{"formula": "orthorhombic Sn₃MgO₄", "sg": "#25", "xc": "DFT-HSE06", "remark": "doubtful: it includes the strain energy of another functional's geometry", "ΔHf [eV per atom]": -1.48}
{"formula": "tetragonal Sn₃Mn₄Mg₄Ge", "sg": "#107", "xc": "DFT-r2SCAN", "ΔHf [eV per atom]": -0.17}
{"formula": "hexagonal Zr₄GeC₂P", "sg": "#187", "xc": "LAK", "ΔHf [eV per atom]": -1.01}
{"formula": "orthorhombic Al₃Fe₃PtRu₂Ti₃", "sg": "#44", "xc": "DFT-HSE06", "ΔHf [eV per atom]": -0.60}
{"formula": "hexagonal CuYP", "sg": "#189", "xc": "DFT-HSE06", "remark": "doubtful: it includes the strain energy of another functional's geometry", "ΔHf [eV per atom]": -0.91}
{"formula": "cubic LiNa₃Br₄", "sg": "#221", "xc": "DFT-r2SCAN", "ΔHf [eV per atom]": -1.87}
{"formula": "tetragonal PtCs₂F₄Cl₂", "sg": "#139", "xc": "PET-MAD-S 1.6 (machine-learned potential)", "ΔHf [eV per atom]": -2.12}
{"formula": "MgInAlSe4", "sg": "I-4", "xc": "DFT-r2SCAN", "ΔHf [eV per atom]": -1.05}